Computed values

Cs5AuSn4 (Cc); r²SCAN; volume 53 Å³/atom
BaBi2O4 (P4/mmm); r²SCAN+rVV10; volume 22 Å³/atom
LuNaO4Pb (Pmc21); r²SCAN; volume 13 Å³/atom
AgCsTe (Cmcm); HSEsol; volume 41 Å³/atom